Calculated properties

We ran HSE on Hf4 In1 Rh1 in P4/mmm, #123 (remark: without LO-TO splitting) and found that its highest optical phonon frequency at Γ is 173 1/cm.
When Nb5Mo3 in P4/mmm is calculated with HSE, the volume per atom is 16.8 A^3/atom.
When Cd2 Hg2 Se3 Te1 in P-4m2, #115 is calculated with PET-OMat-S (machine-learned potential), the stiffness matrix element C44 is 20.94 GPa, the polycrystalline Poisson's ratio ν (Hill average) is 0.339, the v_L (polycrystal) is 3.047 km s⁻¹, the aggregate shear-wave velocity V_S is 1.504 km s⁻¹ and the Θ_D (elastic) is 158.7 K.
We ran r²SCAN on Cs1 K2 O4 Rb1 Zn2 in Amm2, #38 and found that its mean interatomic distance between cesium and its 5 nearest neighbouring atoms is 2.925 Å.
We ran GGA-PBEsol on caesium hexafluorobromate in R-3m, #166 (lattice fixed to that of CsClF6) and found that its frequency of the lowest Γ-point optical mode (negative values denote imaginary frequencies) is 43.77 1/cm, its mean electronic dielectric constant ε_∞ is 2.368, its directionally averaged long-wavelength refractive index is 1.539 and its birefringence (n_e − n_o) is 0.004.
When Mo1 Sc2 Si5 in I4mm, #107 is calculated with HSE, the DOS near E_F (about ±0.2 eV) is 0.415 states/eV per atom.
We ran HSE on V4 W1 Zr1 in F-43m, #216 and found that its volume per atom is 15.0 A^3/atom.
We ran vdW-DF-cx on Ba1 Cu1 Se3 Y1 in Cmcm, #63 (remark: doubtful: it includes the strain energy of another functional's geometry) and found that its enthalpy of formation is -1.73 eV/atom.
When As4 B1 Ga2 In1 in Pmm2, #25 is calculated with GW (G0W0 from HSE06), the calculated direct gap E_g,dir is 0.983 eV.
When Ge1 O4 Ti1 in P2_1/c, #14 is calculated with HSE, the calculated direct gap E_g,dir is 3.206 eV.
When Co2 Mg1 N1 Ni1 in P4/mmm, #123 is calculated with GGA-PBEsol, the aggregate shear-wave velocity V_S is 3.491 km s⁻¹ and the Θ_D (elastic) is 531.8 K.
When B3 In1 N4 in Cm, #8 is calculated with GGA-PBEsol (remark: doubtful), the mean electronic dielectric constant ε_∞ is 6.921 and the directionally averaged long-wavelength refractive index is 2.631.
When Au1 S2 Y1 in C2/m, #12 is calculated with r²SCAN, the mean electronic dielectric constant ε_∞ is 5.592 and the directionally averaged long-wavelength refractive index is 2.365.
When germanium monoselenide in Cmcm, #63 (lattice fixed to that of GeTe) is calculated with r²SCAN+SOC, the DOS near E_F (about ±0.2 eV) is 0.101 states/eV per atom.
We ran HSE on As2 Ba1 Sr1 Zn1 in Cmc2_1, #36 and found that its calculated direct gap E_g,dir is 1.105 eV and its harmonic average of the effective mass of holes over crystal directions is 0.287 mₑ.
When As2 Cs2 K2 Zn1 in R-3m, #166 is calculated with SevenNet-0 (machine-learned potential), the stiffness matrix element C44 is 5.01 GPa, the polycrystalline Poisson's ratio ν (Hill average) is 0.282, the v_L (polycrystal) is 2.519 km s⁻¹, the aggregate shear-wave velocity V_S is 1.388 km s⁻¹ and the Θ_D (elastic) is 131.0 K.
We ran TASK on Al2 As5 Ga2 In1 in Cm, #8 (+1.2% isotropic strain within the (010) plane) and found that its calculated direct gap E_g,dir is 1.651 eV.
We ran r²SCAN on Ge2 Ru3 in P-3m1, #164 and found that its DOS near E_F (about ±0.2 eV) is 1.190 states/eV per atom, its direction-averaged Drude plasma frequency is 6.189 eV, its basal-plane Drude plasma energy ħω_p is 6.545 eV, its ħω_p,c is 5.407 eV, its (ρλ)_avg over directions is 6.092 10⁻¹⁶ Ω m² and its bulk resistivity × MFP, basal plane is 5.559 10⁻¹⁶ Ω m².
We ran r²SCAN+D3(BJ) on Ag1 Au1 N4 Te2 in P-1, #2 (remark: doubtful) and found that its harmonic average of the effective mass of holes over crystal directions is 2.000 mₑ.
When Ge2 Ni3 Pt1 in P4mm, #99 is calculated with PET-OMat-S (machine-learned potential), the volume per atom is 13.3 A^3/atom.
We ran rev-vdW-DF2 on 1T-hafnium diselenide in P-3m1, #164 and found that its volume per atom is 24.9 A^3/atom.
When CsCl-type ScCu is calculated with GGA-PBEsol (remark: doubtful: differences from other cells or methods may come from unequal k-meshes, smearings or other settings), the average linear CTE at room temperature is 13.29 10⁻⁶/K and the overall Grueneisen parameter (T = 300 K) is 1.607.
We ran HSE on Si1 Ti1 Zr1 in I4/mmm, #139 and found that its volume per atom is 17.4 A^3/atom.
When Fe3 In1 Sn2 in P6/mmm, #191 is calculated with r²SCAN (remark: not the ground state), the magnetization M is 1.09 μ_B/atom.